| compound | space group | method | formation enthalpy [eV/atom] |
|---|---|---|---|
| TbRhIn | P-62m | r²SCAN | -0.9 |